- 2H-MoS2 (P63/mmc) containing 2.3×10²¹ cm⁻³ substitutional F_S defects (6.25% of S sites), no SOC, bulk layered, periodic neutral dopants at the undoped r2SCAN+rVV10 lattice constants, m site: r2SCAN on r2SCAN+rVV10 geometries (remark: not checked against measurements; another form is close in energy, and other methods may prefer it) VBM shift upon doping, with host-core alignment -0.044 eV, spectral weight retained by the valence band edge 95 %, F share of the VB edge 0.6 %, E_v(minority spin) − E_v(majority spin) 0.044 eV, doping-induced conduction band edge shift (aligned at the host cores) 0.001 eV, conduction-band-edge spectral weight after doping 84 %
- wurtzite-phase CdS (P6_3mc) with an Cl concentration of 5.5×10²⁰ cm⁻³ (2.78% of the S sites), periodically arranged neutral impurities, cell dimensions from r2SCAN+rVV10 for the undoped crystal, no spin-orbit interaction: r2SCAN meta-GGA (remark: not checked against measurements) VBM shift upon doping, with host-core alignment -0.030 eV, spectral weight retained by the valence band edge 94 %, Cl share of the VB edge 0.2 %, doping-induced conduction band edge shift (aligned at the host cores) -0.064 eV, conduction-band-edge spectral weight after doping 99 %, atom-projected weight of Cl at the conduction band edge E_C 0.9 %
- Si3Ge (P-4m2) doped with nitrogen to 2.5×10²⁰ cm⁻³ (0.694% of the silicon sites), ordered alloy, periodic array of neutral dopants, site next to 4 Si, undoped r2SCAN lattice, site symmetry m, no SOC: r2SCAN meta-GGA (remark: not checked against measurements) VBM shift upon doping, with host-core alignment -0.008 eV, spectral weight retained by the valence band edge 95 %, N share of the VB edge 0.7 %, E_v(minority spin) − E_v(majority spin) -0.010 eV, doping-induced conduction band edge shift (aligned at the host cores) 0.008 eV, conduction-band-edge spectral weight after doping 99 %
- GaAlAs2 (space group P-4m2) with 12.5% of the Ga atoms replaced by Mg (1.4×10²¹ cm⁻³), ordered alloy, periodically repeated neutral dopants, lattice constants fixed at the undoped r2SCAN values, no SOC: LAK on r2SCAN geometries (remark: not checked against measurements) VBM shift upon doping, with host-core alignment 0.091 eV, spectral weight retained by the valence band edge 96 %, Mg share of the VB edge 0.9 %, doping-induced conduction band edge shift (aligned at the host cores) 0.213 eV, conduction-band-edge spectral weight after doping 85 %, atom-projected weight of Mg at the conduction band edge E_C 0.6 %
- α-Ga2O3 (R-3c) with Zr on 6.25% of the Ga sites (2.6×10²¹ cm⁻³), periodic array of neutral dopants, at the undoped r2SCAN lattice, no spin-orbit coupling: HSE06 on r2SCAN geometries (remark: not checked against measurements) VBM shift upon doping, with host-core alignment -0.143 eV, spectral weight retained by the valence band edge 92 %, Zr share of the VB edge 0.2 %, doping-induced conduction band edge shift (aligned at the host cores) -0.082 eV, conduction-band-edge spectral weight after doping 93 %, atom-projected weight of Zr at the conduction band edge E_C 0.9 %
- ZnO (P63mc) with Mn on 2.78% of the Zn sites (1.2×10²¹ cm⁻³), periodic array of neutral dopants, at the undoped r2SCAN lattice, no spin-orbit coupling: r2SCAN meta-GGA (remark: not checked against measurements) VBM shift upon doping, with host-core alignment -0.054 eV, spectral weight retained by the valence band edge 82 %, Mn share of the VB edge 1.6 %, E_v(minority spin) − E_v(majority spin) 0.046 eV, doping-induced conduction band edge shift (aligned at the host cores) 0.032 eV, conduction-band-edge spectral weight after doping 99 %
- Zn-site-doped ZnO (P63mc, [As]/([As]+[Zn]) = 2.78%, N_As = 1.2×10²¹ cm⁻³), neutral dopants repeated periodically, r2SCAN lattice constants of the undoped host, site symmetry m (C_s), SOC neglected: LAK on r2SCAN geometries (remark: not checked against measurements; another form is close in energy, and other methods may prefer it) VBM shift upon doping, with host-core alignment -0.001 eV, spectral weight retained by the valence band edge 81 %, As share of the VB edge 0.1 %, doping-induced conduction band edge shift (aligned at the host cores) 0.260 eV, conduction-band-edge spectral weight after doping 79 %, atom-projected weight of As at the conduction band edge E_C 5.9 %
- C-doped BP (F-43m, 6.25% of P sites substituted, 2.7×10²¹ cm⁻³), periodically repeated neutral dopants, lattice constants fixed at the undoped r2SCAN values, no SOC: LAK on r2SCAN geometries (remark: not checked against measurements) VBM shift upon doping, with host-core alignment 0.197 eV, spectral weight retained by the valence band edge 98 %, C share of the VB edge 4.2 %, doping-induced conduction band edge shift (aligned at the host cores) 0.205 eV, conduction-band-edge spectral weight after doping 99 %, atom-projected weight of C at the conduction band edge E_C 0.7 %
- yttrium-doped R3m InGaZnO4 with a dopant concentration of 1.4×10²¹ cm⁻³ (11.1% of the indium sites), Ga and Zn on separate crystal planes, periodically arranged neutral dopants, cell fixed to the undoped r2SCAN one, spin-orbit interaction omitted: TASK on r2SCAN geometries (remark: not checked against measurements) VBM shift upon doping, with host-core alignment -0.009 eV, spectral weight retained by the valence band edge 99 %, Y share of the VB edge 0.1 %, doping-induced conduction band edge shift (aligned at the host cores) 0.140 eV, conduction-band-edge spectral weight after doping 96 %, atom-projected weight of Y at the conduction band edge E_C 0.8 %
- Si3Ge (P-4m2) with N on 3.12% of the Ge sites (3.8×10²⁰ cm⁻³), ordered alloy, periodic array of neutral dopants, at the undoped r2SCAN lattice, site symmetry m, no spin-orbit coupling: LAK on r2SCAN geometries (remark: not checked against measurements; another form is close in energy, and other methods may prefer it) VBM shift upon doping, with host-core alignment -0.014 eV, spectral weight retained by the valence band edge 94 %, N share of the VB edge 0.9 %, E_v(minority spin) − E_v(majority spin) -0.007 eV
- AlAs (F-43m) with Mg on 6.25% of the Al sites (1.4×10²¹ cm⁻³), periodic array of neutral dopants, at the undoped r2SCAN lattice, no spin-orbit coupling: r2SCAN meta-GGA (remark: not checked against measurements) VBM shift upon doping, with host-core alignment 0.108 eV, spectral weight retained by the valence band edge 93 %, Mg share of the VB edge 1.1 %, doping-induced conduction band edge shift (aligned at the host cores) 0.090 eV, conduction-band-edge spectral weight after doping 99 %, atom-projected weight of Mg at the conduction band edge E_C 1.1 %
- In2O3:H (Ia-3, [H] = 4.8×10²⁰ cm⁻³, 1.04% of O sites), periodically repeated neutral dopants, lattice constants fixed at the undoped r2SCAN values, no SOC: LAK on r2SCAN geometries (remark: not checked against measurements) VBM shift upon doping, with host-core alignment -0.011 eV, spectral weight retained by the valence band edge 97 %, H share of the VB edge 0.0 %, doping-induced conduction band edge shift (aligned at the host cores) 0.098 eV, conduction-band-edge spectral weight after doping 96 %, atom-projected weight of H at the conduction band edge E_C 1.2 %